Calculated properties

[DFT-r2SCAN] Ti₂ZnMnO₆ in R3, substitutional cadmium on the zinc site, 1 out of 4: substitution energy E_sub = 0.75 eV
[DFT-r2SCAN] Ag₂Cu₃Rh₄ in Imm2: formation enthalpy = 0.18 eV atom⁻¹
[EV93] (100) MgRb₂CsBr₅ surface in Immm, 10.5 Å thick film: E_vac − E_CBM = 1.70 eV
[RS-DDH] Cu₂ScYO₂Se₂ in P4mm, neutral copper on the selenium site (site 2 of 2), periodic cell with 32 atoms (remark: doubtful): M_tot per cell = 0.250 μ_B, largest local spin magnetic moment μ_spin = 0.014 μ_B
[optB86b-vdW] VZn7 in Fm-3m, Hg substituting for Zn (next to 12 Zn), 1 in 28: density of states within about 0.4 eV of the Fermi energy = 0.478 states/eV per atom, near-EF spin polarization = -3.61 %, M_tot per cell = 1.022 μ_B, largest local spin magnetic moment μ_spin = 0.523 μ_B
[BEEF-vdW] Pt6Ge3Si in C2/m, neutral Pt-on-Ge antisite (8-fold site), 30-atom cell, from the pure elements (remark: doubtful: it includes the strain energy of another functional's geometry): E_form = 0.46 eV
[DFT-r2SCAN] (0001) Co₉MoTa₂ surface in P3̄m1, 12.4 Å thick film: work function φ = 5.07 eV
[DFT-r2SCAN] SnPt₄Ca₂Si₃ in P4̄m2, neutral missing silicon atom (4-fold site), periodic cell with 30 atoms: mean outward NN displacement Δr around the defect = 0.307 Å, largest displacement of a host atom = 0.372 Å
[WC] NiFeCo₂ in Pmm2: density of states within about 0.4 eV of the Fermi energy = 1.049 states/eV per atom, near-EF spin polarization = -46.13 %, largest local spin magnetic moment μ_spin = 2.449 μ_B
[DFT-PBEsol] SnGe11 in P31m, neutral Ge vacancy (site 3 of 5), 36-atom cell, Ge-rich: E_form = 1.85 eV
[DFT-PBEsol] (100) TlK₂Br₃ surface in Immm, 9.3 Å thick film: IP = 5.02 eV
[PET-OMat-S (machine-learned potential)] Rh₃Y₇ in P6₃mc, substitutional zirconium on the yttrium site (site 1 of 3), 1 out of 28: substitution energy E_sub = 0.25 eV